Q: What does DFT-r2SCAN give for one P atom captured by the C monovacancy in WC (P-6m2) (remark: not checked against measurements; the small cell strains the interstitial, raising its energy)?
A: The log10 of the vacancies per host atom needed to trap half of the P (100 °C) is -100.0, the log10 of the vacancies per host atom needed to trap half of the P (400 °C) is -55.2 and the log10 of the vacancies per host atom needed to trap half of the P (800 °C) is -34.4.

Task: estimate the RPBE on rescaled r2SCAN geometries result for one P atom captured by the Ta monovacancy in Ta2N (P-31m) (remark: not checked against measurements; the lowest interstitial has a host atom off its site, which may take a high barrier to reach; in the undisturbed crystal it would dissolve less, bind to vacancies more strongly and perhaps move faster).
Answer: log10 of the vacancies per host atom needed to trap half of the P (100 °C) -31.3, log10 of the vacancies per host atom needed to trap half of the P (400 °C) -17.6 and log10 of the vacancies per host atom needed to trap half of the P (800 °C) -11.2

Q: What does DFT-r2SCAN give for one P atom captured by the Si monovacancy in Ni3Si (Pm-3m) (remark: not checked against measurements; the small cell strains the interstitial, raising its energy)?
A: The log10 of the vacancies per host atom needed to trap half of the P (100 °C) is -81.7, the log10 of the vacancies per host atom needed to trap half of the P (400 °C) is -45.3 and the log10 of the vacancies per host atom needed to trap half of the P (800 °C) is -28.5.

Q: What does RPBE on rescaled r2SCAN geometries give for P trapped at a vacancy of Si in VSi2 (P6222) (remark: not checked against measurements)?
A: The log10 of the vacancies per host atom needed to trap half of the P (100 °C) is -81.8, the log10 of the vacancies per host atom needed to trap half of the P (400 °C) is -45.8 and the log10 of the vacancies per host atom needed to trap half of the P (800 °C) is -29.1.

Q: What does DFT-r2SCAN give for one P atom captured by the Si monovacancy in TaSi2 (P6222) (remark: not checked against measurements)?
A: The log10 of the vacancies per host atom needed to trap half of the P (100 °C) is -81.9, the log10 of the vacancies per host atom needed to trap half of the P (400 °C) is -45.8 and the log10 of the vacancies per host atom needed to trap half of the P (800 °C) is -29.0.

Task: estimate the PBEsol on rescaled r2SCAN geometries result for one P atom captured by the Zr monovacancy in ZrN (Fm-3m) (remark: not checked against measurements).
Answer: log10 of the vacancies per host atom needed to trap half of the P (100 °C) -41.5, log10 of the vacancies per host atom needed to trap half of the P (400 °C) -23.3 and log10 of the vacancies per host atom needed to trap half of the P (800 °C) -14.9